Computed values

At the TASK on r2SCAN geometries level, the F-43m GaAs host with scandium incorporated at 3.12% of the gallium lattice positions (6.9×10²⁰ cm⁻³) (periodic charge-neutral doping, pristine r2SCAN lattice constants, SOC not included) (remark: not checked against measurements) shows a conduction valley offset ΔE_L from the band edge (undoped host) of 0.337 eV and a L-valley energy shift with respect to the CB edge due to doping of -0.001 eV. According to LAK on r2SCAN geometries, the F-43m GaAs host with aluminum incorporated at 1.56% of the gallium lattice positions (3.4×10²⁰ cm⁻³) (periodic charge-neutral doping, pristine r2SCAN lattice constants, SOC not included) (remark: not checked against measurements) has a conduction valley offset ΔE_L from the band edge (undoped host) of 0.271 eV and a L-valley energy shift with respect to the CB edge due to doping of -0.007 eV. At the LAK on r2SCAN geometries level, the F-43m SiGe host with magnesium incorporated at 3.12% of the germanium lattice positions (7.3×10²⁰ cm⁻³) (ordered alloy, periodic dopants in charge state q = 0, undoped lattice parameters from r2SCAN, w/o SOC) (remark: not checked against measurements; its carriers are neither clearly free nor bound) shows a conduction valley offset ΔE_L from the band edge (undoped host) of 0.451 eV and a L-valley energy shift with respect to the CB edge due to doping of 0.019 eV. According to r2SCAN, GaSb (F-43m) with S on 3.12% of the Sb sites (5.5×10²⁰ cm⁻³) (periodic array of neutral dopants, at the undoped r2SCAN+rVV10 lattice, no spin-orbit coupling) (remark: not checked against measurements) has a conduction valley offset ΔE_L from the band edge (undoped host) of 0.194 eV, a L-valley energy shift with respect to the CB edge due to doping of 0.080 eV, an E_c(0.81 ΓX) − E_CBM in the undoped host of 0.557 eV and a doping-induced shift of the conduction band valley at 0.81 of the way from Γ to X relative to the band edge of 0.144 eV. According to LAK on r2SCAN geometries, AlSb (F-43m) with 6.25% of the Sb atoms replaced by Se (1.1×10²¹ cm⁻³) (non-SOC calculation, ordered array of charge-neutral dopants, undoped r2SCAN+rVV10 cell parameters) (remark: not checked against measurements) has a conduction valley offset ΔE_L from the band edge (undoped host) of 0.216 eV, a L-valley energy shift with respect to the CB edge due to doping of -0.033 eV and a Γ-valley offset from the conduction band edge in the undoped material of 0.706 eV. According to TASK on r2SCAN geometries, the F-43m GaSb host with tin incorporated at 1.56% of the gallium lattice positions (2.7×10²⁰ cm⁻³) (non-SOC calculation, ordered array of charge-neutral dopants, undoped r2SCAN+rVV10 cell parameters) (remark: not checked against measurements) has a conduction valley offset ΔE_L from the band edge (undoped host) of 0.217 eV, a L-valley energy shift with respect to the CB edge due to doping of 0.016 eV, an E_c(0.81 ΓX) − E_CBM in the undoped host of 0.670 eV and a doping-induced shift of the conduction band valley at 0.81 of the way from Γ to X relative to the band edge of -0.013 eV. According to r2SCAN, the F-43m AlSb host with zinc incorporated at 3.12% of the aluminum lattice positions (5.4×10²⁰ cm⁻³) (non-SOC calculation, ordered array of charge-neutral dopants, undoped r2SCAN+rVV10 cell parameters) (remark: not checked against measurements) has a conduction valley offset ΔE_L from the band edge (undoped host) of 0.229 eV, a L-valley energy shift with respect to the CB edge due to doping of -0.007 eV, a Γ-valley offset from the conduction band edge in the undoped material of 0.626 eV and a doping-induced shift of the Γ valley relative to the conduction band edge of -0.013 eV. At the r2SCAN level, SiGe (F-43m) with Se on 6.25% of the Ge sites (1.5×10²¹ cm⁻³) (ordered alloy, periodic array of neutral dopants, at the undoped r2SCAN lattice, no spin-orbit coupling) (remark: not checked against measurements; its carriers are neither clearly free nor bound) shows a conduction valley offset ΔE_L from the band edge (undoped host) of 0.421 eV. According to LAK on r2SCAN geometries, the F-43m GaP host with germanium incorporated at 1.56% of the gallium lattice positions (3.9×10²⁰ cm⁻³) (periodic charge-neutral doping, pristine r2SCAN lattice constants, SOC not included) (remark: not checked against measurements; its carriers are neither clearly free nor bound) has a conduction valley offset ΔE_L from the band edge (undoped host) of 0.229 eV and a Γ-valley offset from the conduction band edge in the undoped material of 0.660 eV. At the TASK on r2SCAN geometries level, the F-43m AlSb host with cadmium incorporated at 1.56% of the aluminum lattice positions (2.7×10²⁰ cm⁻³) (non-SOC calculation, ordered array of charge-neutral dopants, undoped r2SCAN+rVV10 cell parameters) (remark: not checked against measurements) shows a conduction valley offset ΔE_L from the band edge (undoped host) of 0.373 eV, a L-valley energy shift with respect to the CB edge due to doping of -0.006 eV, a Γ-valley offset from the conduction band edge in the undoped material of 0.956 eV and a doping-induced shift of the Γ valley relative to the conduction band edge of -0.001 eV. According to TASK on r2SCAN geometries, the F-43m GaSb host with tin incorporated at 3.12% of the gallium lattice positions (5.5×10²⁰ cm⁻³) (non-SOC calculation, ordered array of charge-neutral dopants, undoped r2SCAN+rVV10 cell parameters) (remark: not checked against measurements) has a conduction valley offset ΔE_L from the band edge (undoped host) of 0.225 eV, a L-valley energy shift with respect to the CB edge due to doping of -0.020 eV, an E_c(0.81 ΓX) − E_CBM in the undoped host of 0.684 eV and a doping-induced shift of the conduction band valley at 0.81 of the way from Γ to X relative to the band edge of -0.023 eV.